r²SCAN gives Bi2OS2 [Cmc21] a bandgap pressure coefficient αP of 5.0 meV/GPa, a calculated volumetric deformation potential of the energy gap of -0.23 eV, a calculated slope of the minimum direct gap vs. ln(V/V0) of 0.78 eV and a bulk modulus B of 45.3 GPa.
r²SCAN gives Pd2OCl2 [I41/amd] a bandgap pressure coefficient αP of 29.8 meV/GPa, a calculated volumetric deformation potential of the energy gap of -1.62 eV, a calculated slope of the minimum direct gap vs. ln(V/V0) of -1.53 eV and a bulk modulus B of 54.5 GPa.